First-principles data

[DFT (r2SCAN)] Ba₂Pd₃In (space group R3̄m), neutral N in an interstitial position (Nᵢ), 24-atom simulation cell: maximum host-atom displacement = 0.496 Å
[hybrid DFT (HSE06)] Sn₂Si₄C₅Ge (space group P2), neutral Si self-interstitial (Siᵢ), 24-atom simulation cell: maximum host-atom displacement = 1.234 Å
[DFT (r2SCAN)] Na2PbGeSe4 (space group Cm), neutral Pb-on-Se antisite (site 2 of 3), 32-atom cell: maximum host-atom displacement = 0.674 Å
[DFT (r2SCAN)] HfTi₂Si₂ (space group P4/mbm), neutral C in an interstitial position (Cᵢ), 30-atom simulation cell: maximum host-atom displacement = 0.196 Å
[hybrid DFT (HSE06)] Rb₂ScInCl₆ (space group R3̄), neutral H in an interstitial position (Hᵢ), 30-atom simulation cell: maximum host-atom displacement = 1.248 Å
[DFT (r2SCAN)] InAl2NAs2 (space group I-4m2), neutral As interstitial, 30-atom cell: maximum host-atom displacement = 1.081 Å
[DFT (r2SCAN)] Ca₂Au₃InAl₄ (space group P4̄m2), neutral In self-interstitial (Inᵢ), 30-atom simulation cell: maximum host-atom displacement = 2.408 Å
[DFT (r2SCAN)] InAs (space group P42/mnm), neutral H interstitial, 32-atom cell: maximum host-atom displacement = 0.537 Å